DFT results

| compound | space group | case | method | remark | result |
|---|---|---|---|---|---|
| S_W in free-standing monolayer 2H-WS2 under 2% biaxial compressive strain | - | - | dielectric-dependent range-separated hybrid r²SCAN | such values missed their lab check | (+/0) charge transition level above the VBM 0.55 eV; (+/0) charge transition level below the CBM 2.57 eV; vacuum-referenced (+1/0) charge transition level -5.81 eV; (0/-) charge transition level above the VBM 1.84 eV; (0/-) charge transition level below the CBM 1.28 eV; vacuum-referenced (0/-1) charge transition level -4.52 eV |
| hawleyite (CdS) | - | Si substituting for S | DFT-HSE06 | - | (4+/2+) charge transition level above the VBM 0.91 eV; (4+/2+) charge transition level below the CBM 1.20 eV; (2+/0) charge transition level above the VBM 1.26 eV; (2+/0) charge transition level below the CBM 0.84 eV; (0/-) charge transition level above the VBM 1.66 eV; (0/-) charge transition level below the CBM 0.45 eV |
| wurtzite AlN | - | B interstitial | G0W0@r²SCAN + r²SCAN relaxation energies | a lower state may be missing; the host's gap may be too narrow; not converged with the cell's size; not checked against measurements | (2+/+) charge transition level above the VBM 2.60 eV; (+/0) charge transition level above the VBM 4.39 eV |
| cubic TiSrO3 | Pm-3m | Sn substituting for Sr | DD-RSH-CAM | - | (2+/0) charge transition level above the VBM 2.45 eV; (2+/0) charge transition level below the CBM 1.82 eV |
| zinc blende GaP | - | Ru substituting for Ga | G0W0@r²SCAN + r²SCAN relaxation energies | less sure for a partly filled d or f shell; a charge may not be stable; not converged with the cell's size; not checked against measurements | (-/2-) charge transition level above the VBM 2.22 eV |
| ordered inverse spinel SnZn2O4 | P4122 | In substituting for Zn, on the 4a site with 6 O neighbours at a mean 2.13 Å | DD-RSH-CAM + a hydrogenic model with r²SCAN's band mass | the host's gap may be too wide; this method missed its lab check | (+/0) charge transition level above the VBM 4.75 eV; (+/0) charge transition level below the CBM 0.03 eV |
| single interstitial Co atom in a-InGaZnO4 | - | mean over cells' lowest sites | HSE06 on r²SCAN geometries | not checked against measurements; a learned potential made the glass | (3+/2+) charge transition level above the VBM 1.00 eV |
| beta-Si3N4 | - | O substituting for N, on the N site with 3 Si neighbours at a mean 1.73 Å, net spin 0 μB at charge +1 and 1 μB at charge 0 | DFT-HSE06 | one charge is never the lowest (negative U) | (+/0) charge transition level above the VBM 4.15 eV; (+/0) charge transition level below the CBM 1.62 eV |
| quartz-type GeO2 | - | F substituting for O complexed with a Ge vacancy, in its lowest form at each charge | DFT-HSE06 | its two charges lie on unlike sites or axes; not checked against measurements | (0/-) charge transition level above the VBM 3.01 eV; pressure coefficient of the (0/-1) charge transition level with respect to the valence band edge -15 meV/GPa; linear pressure coefficient of E_CBM − ε(0/-1) 71 meV/GPa |
| monoclinic Al7InN8 | Cm | Y substituting for Al, an ordered alloy, on the 2a site with 4 N neighbours at a mean 1.91 Å | r²SCAN with HSE06 band edges + a polaron self-interaction correction | may be too deep; less sure for a partly filled d or f shell; the host's gap may be too narrow | (+/0) charge transition level above the VBM 0.28 eV; (+/0) charge transition level below the CBM 4.25 eV |
| diamond cubic Si | Fd-3m | B on Si's site next to a vacancy of Si, net spin 0 μB at charge +1 and 1 μB at charge 0 | DD-r²SCAN | - | (+/0) charge transition level above the VBM 0.21 eV; (+/0) charge transition level below the CBM 0.94 eV |
| 4H-SiC | - | Au substituting for Si, on the hexagonal site of Si, net spin 2 μB at charge +1 and 3 μB at charge 0 | DD-r²SCAN | - | (+/0) charge transition level above the VBM 0.59 eV; (+/0) charge transition level below the CBM 2.92 eV |